rhombohedral CaC₆ (space group R-3m); r²SCAN; plasma energy (a): 7.1 eV; plasma energy (c): 3.4 eV
tetragonal Na₅Nd₄Ge₄O₁₆F (space group I-4); r²SCAN; powder d: 0.27 pm/V; largest d with pump and harmonic polarised alike: 0.37 pm/V; Miller ratio: 0.026 pm/V
orthorhombic Bi₂OSe₂ (space group Ibam); r2SCAN+rVV10; volume: 23.6 Å³ per atom
orthorhombic SrGe₆N₈ (space group Imm2), electrons in the conduction band; r2SCAN + spin-orbit coupling; Seebeck coefficient at 600 K (doping 1e+18 per cm³): -670 μV/K; Seebeck coefficient at 600 K (doping 1e+19 per cm³): -472 μV/K; Seebeck coefficient at 600 K (doping 1e+20 per cm³): -278 μV/K; Seebeck coefficient at 600 K (doping 1e+21 per cm³): -107 μV/K